Task: estimate the RPBE//rev-vdW-DF2 result for the reaction SiH3Cl* → SiH2Cl* + H* on Si-terminated IrSi(011) (axes b < a < c) precovered with 19.1 Ir per nm² (slab cell with a surface area of 1.57 nm²) (remark: not checked against measurements; it may split as it lands; an adsorbed state may be short-lived).
Answer: ΔE_rxn (species adsorbed separately) -1.70 eV

Task: estimate the RPBE//rev-vdW-DF2 result for RuH2(PF3)3/RuAl(110) with mixed Al/Ru termination (remark: the same calculation in rev-vdW-DF2 missed its lab check; some starts fell apart, so it may be short-lived).
Answer: formation energy w.r.t. Ru(s) + HF(g) + PH3(g) + H2(g) -5.36 eV

Q: What does binary-encounter-Bethe (BEB) theory on G0W0 levels//ωB97X-D3(BJ) give for gaseous BaI2 (name: barium diiodide) (remark: not checked against measurements; too low, as an outer core shell is left out)?
A: The Maxwellian-averaged ionization rate coefficient at an electron temperature of 2 eV is 1.9e-15 m³/s, the Maxwellian-averaged ionization rate coefficient at an electron temperature of 3 eV is 1.1e-14 m³/s, the Maxwellian-averaged ionization rate coefficient at an electron temperature of 5 eV is 5.2e-14 m³/s and the Maxwellian-averaged ionization rate coefficient at an electron temperature of 10 eV is 1.9e-13 m³/s.

Q: What does harmonic transition-state theory on r²SCAN+rVV10//rev-vdW-DF2 give for the reaction RhCl3* → RhCl2* + Cl* on Rh(111) precovered with 11.9 H per nm² (1.01 nm² cell) (remark: the same calculation in rev-vdW-DF2 missed its lab check on clean surfaces' barriers; the slab's lower magnetic state isn't used; may be too fast, as any rise to the separated fragments isn't counted)?
A: The log10 kf(200 °C) in s⁻¹ is 9.9, the log10 kf(300 °C) in s⁻¹ is 10.4, the log10 kf(400 °C) in s⁻¹ is 10.7 and the log10 γ (reaction probability per gas-phase collision with the surface, no blocking by the layer, 300 °C) is 0.0.

Q: What does r²SCAN+rVV10 give for the band of the rock of CH3 bonded to Si (mixed with the bend of OH bonded to Si; the highest in wavenumber of 3 such; 4 modes per cell) at the reacting site after the step O-H* + SiMe3(NMe2) → O-SiMe3* + HNMe2 on alpha-cristobalite SiO2 (101) surface carrying 4.9 × 10¹⁴ single silanols/cm² (1.6 nm² per periodic cell) (remark: such values missed their lab check in r2SCAN+rVV10; the product may have lower forms)?
A: The ω_harm (lowest mode of the band) is 852 1/cm, the harmonic wavenumber of the highest mode in the band is 893 1/cm, the harmonic wavenumber for polarization perpendicular to the surface is 892 1/cm and the ω_harm (E ∥ surface) is 871 1/cm.

Task: estimate the HSE result for an Au–B defect pair (Au_Si–B_Si) in Si (M_tot = 1 μ_B at q = +1, M_tot = 2 μ_B at q = 0) (remark: the spin is unsure; such values missed their lab check).
Answer: FWHM at 0 K of the luminescence from electron capture by a centre of charge +1 0.10 eV and PL FWHM (0 K, hole capture, initial charge 0) 0.10 eV

Q: What does harmonic transition-state theory on r²SCAN+rVV10//rev-vdW-DF2 give for the reaction SiH2I2* → SiH2I* + I* on Si-terminated NbSi2(10-12) precovered with 7.8 CH3O per nm² (slab cell with a surface area of 1.53 nm²) (remark: the same calculation in rev-vdW-DF2 missed its lab check on clean surfaces' barriers; the surface itself rearranges; the layer rearranges into a higher form than its reference, and a lower one may exist; an adsorbed state may be short-lived; the saddle has no imaginary mode on a rigid slab)?
A: The log₁₀(k_−1/s⁻¹), reverse step, per site with θ = 1 for each reacting adsorbate, T = 300 °C is -6.1.

Q: What does r²SCAN + T-matrix and Boltzmann transport give for Ta on C's site in 4H-SiC in P63mc (4H polytype, quasi-cubic (k) C site, charge +2, 1 unpaired electron, Ta relaxed off the site, no free-carrier scattering, 1e20 defects/cm³) (remark: this method missed its lab check on dopants that give free carriers; the defect's scattering is probably a little low; leaves out scattering by the defect's spin or reorientation)?
A: The average phonon-defect relaxation rate 1/τ at 2 THz, force-constant change only is 0.46 ns⁻¹, the average phonon-defect relaxation rate 1/τ at 3 THz, force-constant change only is 2.6 ns⁻¹, the average phonon-defect relaxation rate 1/τ at 4 THz, force-constant change only is 11 ns⁻¹, the average phonon-defect relaxation rate 1/τ at 6 THz, force-constant change only is 180 ns⁻¹, the average phonon-defect relaxation rate 1/τ at 8 THz, force-constant change only is 190 ns⁻¹ and the average phonon-defect relaxation rate 1/τ at 12 THz, force-constant change only is 220 ns⁻¹.

Q: What does r²SCAN+rVV10 give for the reaction O-Al(iBu)2* + H2O → O-Al(iBu)(OH)* + isobutane (co-reactant's ligand exchange; following O-H* + Al(iBu)3 → O-Al(iBu)2* + isobutane; the grafted Al is bonded to one O and one OH of the surface) on hydroxylated α-Al2O3(0001) surface bearing 15.3 bridging OH per nm² (A_cell = 1.37 nm²) (remark: not checked against measurements)?
A: The E_ads before reaction (negative = bound) is -0.75 eV, the overall reaction energy ΔE (isolated reactants → isolated products) is -1.77 eV, the reaction energy from isolated reactants to adsorbed products (before desorption) is -2.21 eV and the desorption energy of the gaseous byproduct is 0.45 eV.

Q: What does RPBE give for Th diffusion along the Ir(111)/N-terminated WC-type TaN(0001) coincidence interface (16:13 coincidence cell, rotation angle 13.9°, TaN strained by 2.7% and 2.7%) (remark: the same calculation in r2SCAN missed its lab check; an idealized interface; may depend on the cell's width)?
A: The diffusion activation energy along [-101], including any defect formation is 3.81 eV, the minimum activation energy over directions, referenced to bulk diffusion is 0.95 eV and the difference between grain-boundary and bulk activation energies plus segregation energy (lowest-barrier direction) is -4.17 eV.

Task: estimate the HSE result for a Ta–vacancy defect pair (Ta_Hf–V_O) in ordered Hf0.5Zr0.5O2 in Pc (chemically ordered alloy, most stable configuration at every charge state) (remark: the supercell may bias an open shell's anisotropy; not checked against measurements).
Answer: P_min (q = 0), lowest principal value of the elastic dipole tensor Pij (P > 0 for expansion) -7.5 eV, intermediate eigenvalue of the elastic dipole tensor in charge state 0 (positive for lattice expansion) -4.6 eV and P1 in the 0 charge state (elastic dipole principal values ordered P1 ≥ P2 ≥ P3, positive for dilatation of the crystal) -3.3 eV

Q: What does r²SCAN give for a Zn atom (neighbours O at 1.93, 2.00 and 2.01 Å; H at 1.64 Å; nearest metal Zn at 2.93 Å; 1.64 Å from the defect) at an O vacancy holding one H (charge +1; as H on metal; the missing O was bonded to 4 Zn; nearest metals Zn at 1.8 Å, Zn at 2.1 Å, Zn at 2.7 Å, Zn at 2.8 Å and Ga at 3.5 Å) in amorphous oxide with a metal composition of In:Ga:Zn = 1:3:6 (remark: such values missed their lab check; a learned potential made the glass)?
A: The ⁶⁷Zn quadrupolar coupling constant C_Q is -13.2 MHz and the asymmetry ηQ of the quadrupole coupling tensor is 0.33.

Task: estimate the r²SCAN result for an O vacancy with added N near the interface of Al2O3 on GaN(0001) (1.1 Å into the amorphous Al2O3 from interface 2, the N face, (000-1), of GaN against Al2O3) (remark: one site in one model; the defect moves or rebonds away from this site; not checked against measurements).
Answer: passivation energy referenced to molecular N2 (negative = exothermic, EF at mid-gap of GaN) -1.34 eV and ΔE_pass for NH3 → 3/2 H2 passivation (exothermic < 0), EF at midgap of GaN -0.35 eV

Task: estimate the r²SCAN result for He in an interstitial position in Ti in P6_3/mmc (competing low-energy geometry, He–Ti coordination number 4, d(He–nearest ideal Ti site) = 1.65 Å) (remark: rough, from a coarse k-mesh).
Answer: defect relaxation volume 7.6 Å3

Q: What does r²SCAN+rVV10 give for the band of the antisymmetric Al-N stretch of NH bonded to three Al (2 modes per cell) at the reacting site after the step N-H* + N-Hf(NH2)3* → (N)2Hf(NH2)2* + NH3 (earlier: HfCl4 binds at N-H and loses Cl as HCl, then NH3 replaces the grafted group's Cl with NH2, releasing HCl (three times)) on AlN(10-10) surface with each top-layer Al capped by one NH2 and each top-layer N by one H (0.9 nm² per periodic cell) (remark: the product may have lower forms; less sure, as it couples to atoms that were held)?
A: The harmonic vibrational frequency (intensity-weighted average) is 685 1/cm.

Q: What does DD-RSH-CAM give for a Cr dopant on an Al site in ordered Ga0.75Al0.25P in P-43m (alloy with ordered site occupancies) (remark: this method missed its lab check on levels)?
A: The FWHM at 300 K of the luminescence from electron capture by a centre of charge 0 is 0.27 eV.

Q: What does ωB97X-D3(BJ) give for the reactant complex of the gas-phase protolysis MoO(CH3O)Cl3 + CH3OH → MoO(CH3O)2Cl2 + HCl (singlet)?
A: The H–Cl distance (bond formed in the reaction) is 2.49 Å and the Mayer bond order of the H–Cl bond formed in the reaction is 0.03.

Q: What does binary-encounter-Bethe (BEB) theory on G0W0 levels//ωB97X-D3(BJ) give for gaseous FeF(CO) (name: carbonylfluoroiron) (remark: not checked against measurements)?
A: The total EI cross section (70 eV) is 7.89 Å², the total EI cross section (100 eV) is 8.28 Å², the total EI cross section (200 eV) is 7.53 Å², the total EI cross section (500 eV) is 5.03 Å² and the total EI cross section (1000 eV) is 3.22 Å².

Q: What does DD-RSH-CAM give for Au on Ta's site in ferroelectric LiTaO3 in R3c (remark: spin-orbit coupling matters here, and is left out; less sure for a partly filled d or f shell; a charge may not be stable)?
A: The (2-/3-) defect level above the top of the valence band is 3.98 eV, the (2-/3-) defect level below the bottom of the conduction band is 2.56 eV, the (3-/4-) defect level above the top of the valence band is 4.22 eV and the (3-/4-) defect level below the bottom of the conduction band is 2.33 eV.

Task: estimate the ωB97M-V/SMD//B3LYP-D4 result for the first transition state in the aqueous cleavage of the Si-O bond of Si(OH)3-OAs(OH)2 (a cluster model of arsenic-doped oxide) by H3PO4 with H3O⁺ (3 further explicit waters, etchant at 1 mol/L, its parts already together, associative path; at this point: Si-O forms and H transfer).
Answer: Si-O Wiberg bond order (bond to the leaving group) 0.68, IAO charge on the central Si atom 1.86 e, q_IAO(leaving O) -0.96 e and Wiberg bond index (WBI) for the incipient Si–O bond 0.40

Task: estimate the r²SCAN result for a S–vacancy defect pair (S_O–V_O) in monoclinic Ga2O3 (minimum-energy configuration at every charge state) (remark: the pair may not be bound; not checked against measurements).
Answer: lowest eigenvalue of the elastic dipole tensor in charge state +4, with the Fermi level at the VBM (positive for lattice expansion) 6.8 eV, P2 (principal elastic dipole components ordered P1 ≤ P2 ≤ P3, positive = expansive), q = +4, EF = E_VBM 17.6 eV and maximum eigenvalue of the elastic dipole tensor Pij for q = +4 and EF = E_VBM (positive = expansive) 31.1 eV

Q: What does DD-r²SCAN give for a S–S defect pair (S_O–S_O) in ZnO (minimum-energy configuration at every charge state) (remark: the pair may not be bound; not checked against measurements)?
A: The relaxation volume of the defect with charge 0 is 24.1 Å3, the slope of the defect formation energy versus biaxial strain in the (001) plane (tensile positive) for charge state 0 is -218 meV/% and the formation energy change per unit tensile strain under [100] uniaxial stress, defect charge 0 is -60 meV/%.

Task: estimate the optB88-vdW//rev-vdW-DF2 result for the reaction of adsorbed Ta(CH3O)5(NH2) with adsorbed H to form adsorbed Ta(CH3O)4(NH2) and CH3OH on the N-terminated (10-11) surface of ε-TaN (remark: the same calculation in rev-vdW-DF2 missed its lab check).
Answer: transition-state energy relative to the separately adsorbed reactants 2.01 eV

Q: What does rev-vdW-DF2 give for CNH* → CN* + H* on the Al-terminated NiAl(100) surface (remark: not checked against measurements)?
A: The ΔE_rxn (species adsorbed separately) is 0.07 eV.